Simulation summary

Ag2SiS3 in Cmc21, No. 36
functional: GGA-PBEsol
bulk modulus: 64 GPa

Ge6As4SbP in Cm, No. 8
functional: PET-OMat-S+D3(BJ) (machine-learned potential)
shear modulus (Hill average): 26.92 GPa
Young's modulus (Hill average): 64.89 GPa
highest zone-centre vibration of the computed cell: 345.8 cm⁻¹
energy of mixing from Ge3As2P and Ge3As2Sb in the C2/m structure: 5.862 meV/atom
Poisson's ratio (Hill average): 0.205

hafnium nickel silicide HfNi2Si2 in I4/mmm, No. 139, indium substituting for silicon, on 1 of 10 sublattice sites
functional: LDA
density of states within about 0.4 eV of the Fermi level: 0.577 states/eV per atom

Mg2ScZn intermetallic in I4/mmm, No. 139, (100) surface, 4.5 Å thick film
functional: LDA
remark: doubtful: it includes the strain energy of another functional's geometry
surface energy: 1.11 J/m2

strontium magnesium palladium germanide SrMgPdGe2 in I-4m2, No. 119, indium substituting for palladium, on 1 of 5 sublattice sites
functional: GGA-PBEsol
substitution energy: 0.67 eV

hafnium tungsten silicide HfWSi in Pnma, No. 62, titanium substituting for hafnium, on 1 of 8 sublattice sites
functional: r²SCAN
lattice constant a: 6.883 Å
lattice constant b: 3.487 Å
lattice constant c: 8.143 Å
mean distance from the doped site to its 15 nearest neighbours: 3.050 Å
change in volume per atom: -0.909 %

Hf2Nb2Zn intermetallic in I4/mmm, No. 139, (110) surface, 4.7 Å thick film
functional: optPBE-vdW
surface energy: 1.90 J/m2

potassium sodium antimonide KNa2Sb, (110) slab, ≈8-Å-thick layer
functional: HSE06
calculated band gap: 0.69 eV

Al6P2As3Sb in P3m1, No. 156, selenium substituting for arsenic (site 3 of 3), on 1 of 12 sublattice sites
functional: GGA-PBEsol
substitution energy: 0.32 eV

Zr6N6Te2S in P-31m, No. 162
functional: PET-OMAD-S (machine-learned potential)
energy of formation: -1.62 eV/atom

Ni3CoGeSi3 in Pmm2, No. 25
functional: r²SCAN
lattice constant a: 3.136 Å
lattice constant b: 6.300 Å
lattice constant c: 4.708 Å

Zn2SeTe in Cm, No. 8, (010) surface, 10.4 Å thick film
functional: LDA
calculated band gap: 1.59 eV
experimental value: bulk ZnSe0.5Te0.5 (alloy, F-43m): band gap 2.12 eV